First-principles data

| formula | case | theory | remark | result |
|---|---|---|---|---|
| a 5-layer stack of WSe2 in AbA BcB CbC AcA CbC stacking | sites lettered from the bottom, anions in capitals | HSE06 on r2SCAN+rVV10 geometries | not checked against measurements | E<sub>CBM</sub>(0.53 Γ→K) − E<sub>vac</sub> (top side) -3.620 eV; fraction of the CBM probability density in layer 1 from the bottom 9 %; fraction of the CBM probability density in layer 2 from the bottom 24 %; fraction of the CBM probability density in layer 3 from the bottom 32 %; fraction of the CBM probability density in layer 4 from the bottom 27 %; fraction of the CBM probability density in layer 5 from the bottom 8 % |
| 5-layer stack of WS2 in AbA CaC AbA CaC AcA stacking | stacking order: bottom → top, anions: uppercase | rev-vdW-DF2 with spin-orbit coupling | not checked against measurements | E<sub>CBM</sub>(0.53 Γ→K) − E<sub>vac</sub> (top side) -4.365 eV; fraction of the CBM probability density in layer 1 from the bottom 9 %; fraction of the CBM probability density in layer 2 from the bottom 29 %; fraction of the CBM probability density in layer 3 from the bottom 26 %; fraction of the CBM probability density in layer 4 from the bottom 30 %; fraction of the CBM probability density in layer 5 from the bottom 6 % |
| 5-layer stack of BN in Ab Ca Ab Bc Ca stacking | stacking order: bottom → top, anions: uppercase | rev-vdW-DF2 with spin-orbit coupling | not checked against measurements | conduction band edge at M with respect to the vacuum level above the slab -1.598 eV; fraction of the CBM probability density in layer 1 from the bottom 1 %; fraction of the CBM probability density in layer 2 from the bottom 5 %; fraction of the CBM probability density in layer 3 from the bottom 20 %; fraction of the CBM probability density in layer 4 from the bottom 40 %; fraction of the CBM probability density in layer 5 from the bottom 34 % |
| 5L MoSe<sub>2</sub> (AbA/BcB/AbA/BcB/AbA) | stacking order: bottom → top, anions: uppercase | rev-vdW-DF2 with spin-orbit coupling | not checked against measurements | E<sub>CBM</sub>(0.56 Γ→K) − E<sub>vac</sub> (top side) -4.287 eV; fraction of the CBM probability density in layer 1 from the bottom 10 %; fraction of the CBM probability density in layer 2 from the bottom 22 %; fraction of the CBM probability density in layer 3 from the bottom 37 %; fraction of the CBM probability density in layer 4 from the bottom 22 %; fraction of the CBM probability density in layer 5 from the bottom 10 % |
| a 5-layer stack of MoS2 in AbA BcB AbA BaB AcA stacking | sites lettered from the bottom, anions in capitals | rev-vdW-DF2 with spin-orbit coupling | not checked against measurements | E<sub>CBM</sub>(0.53 Γ→K) − E<sub>vac</sub> (top side) -4.642 eV; fraction of the CBM probability density in layer 1 from the bottom 8 %; fraction of the CBM probability density in layer 2 from the bottom 19 %; fraction of the CBM probability density in layer 3 from the bottom 42 %; fraction of the CBM probability density in layer 4 from the bottom 26 %; fraction of the CBM probability density in layer 5 from the bottom 6 % |